First-principles data

- HCrO2 (I4/m, #87): PBE+U net moment 0.75 μB/atom